r2SCAN+rVV10 predicts that LaY3Mn4Si4 (space group P4mm) has a plasma frequency along a of 0.96 eV, a plasma frequency along b of 0.96 eV, a plasma frequency along c of 0.88 eV, a highest plasma frequency of any direction of 0.96 eV and an excess of the majority spin's squared plasma frequency over the minority's of 0 eV².
r2SCAN+rVV10 predicts that BaTaSe3 (space group P6_3/mmc) has a plasma frequency along a of 1.61 eV, a plasma frequency along b of 1.61 eV, a plasma frequency along c of 3.40 eV and a highest plasma frequency of any direction of 3.40 eV.
r2SCAN+rVV10 gives Ca4Cu3Ga (space group Pmm2) a plasma frequency along a of 3.79 eV, a plasma frequency along b of 4.54 eV, a plasma frequency along c of 2.92 eV and a highest plasma frequency of any direction of 4.54 eV.
r2SCAN+rVV10 gives SrPd2Bi2 (space group P2_1/m) a plasma frequency along a of 4.38 eV, a plasma frequency along b of 4.40 eV, a plasma frequency along c of 2.86 eV and a highest plasma frequency of any direction of 4.40 eV.
r2SCAN+rVV10 predicts that CoIn4 (space group Im-3m) has a plasma frequency along a of 6.58 eV, a plasma frequency along b of 6.58 eV, a plasma frequency along c of 6.58 eV and a highest plasma frequency of any direction of 6.58 eV.
r2SCAN+rVV10 gives Bi2Ge3Te6 (space group R3m) a plasma frequency along a of 0.86 eV, a plasma frequency along b of 0.86 eV, a plasma frequency along c of 0.72 eV and a highest plasma frequency of any direction of 0.86 eV.
r2SCAN+rVV10 predicts that Ta3Te4 (space group P6_3/m) has a plasma frequency along a of 0.63 eV, a plasma frequency along b of 0.63 eV, a plasma frequency along c of 3.22 eV and a highest plasma frequency of any direction of 3.22 eV.
r2SCAN+rVV10 gives Ag4Au4Sn (space group I4/mmm) a plasma frequency along a of 6.76 eV, a plasma frequency along b of 6.76 eV, a plasma frequency along c of 7.54 eV and a highest plasma frequency of any direction of 7.54 eV.
r2SCAN+rVV10 gives YBeBi (space group Cmcm) a plasma frequency along a of 3.11 eV, a plasma frequency along b of 1.40 eV, a plasma frequency along c of 6.53 eV and a highest plasma frequency of any direction of 6.53 eV.
r2SCAN+rVV10 predicts that Ca3Au2Bi2 (space group Cmmm) has a plasma frequency along a of 3.53 eV, a plasma frequency along b of 3.33 eV, a plasma frequency along c of 6.79 eV and a highest plasma frequency of any direction of 6.79 eV.
r2SCAN+rVV10 predicts that Nb2CAs MAX phase (space group P6_3/mmc) has a plasma frequency along a of 4.85 eV, a plasma frequency along b of 4.85 eV, a plasma frequency along c of 5.82 eV and a highest plasma frequency of any direction of 5.82 eV.
r2SCAN+rVV10 gives NiAs-type ScTe (space group P63/mmc) a plasma frequency along a of 2.76 eV, a plasma frequency along b of 2.76 eV, a plasma frequency along c of 3.96 eV and a highest plasma frequency of any direction of 3.96 eV.
r2SCAN+rVV10 gives RhTe (space group P63/mmc) a plasma frequency along a of 5.20 eV, a plasma frequency along b of 5.20 eV, a plasma frequency along c of 6.46 eV and a highest plasma frequency of any direction of 6.46 eV.
r2SCAN+rVV10 gives MgBi2 (space group C2/m) a plasma frequency along a of 4.93 eV, a plasma frequency along b of 8.00 eV, a plasma frequency along c of 3.58 eV and a highest plasma frequency of any direction of 8.00 eV.
r2SCAN+rVV10 gives NiV2Se4 (space group C2/m) a plasma frequency along a of 0.34 eV, a plasma frequency along b of 0.31 eV, a plasma frequency along c of 0.40 eV and a highest plasma frequency of any direction of 0.41 eV.
r2SCAN+rVV10 predicts that Li2Pt2Sn (space group P-3m1) has a plasma frequency along a of 7.62 eV, a plasma frequency along b of 7.62 eV, a plasma frequency along c of 2.92 eV and a highest plasma frequency of any direction of 7.62 eV.